r2SCAN predicts that LuScGa6N8 [C2/m] has an average Lu-site bond length (6 nearest neighbors) of 2.243 Å.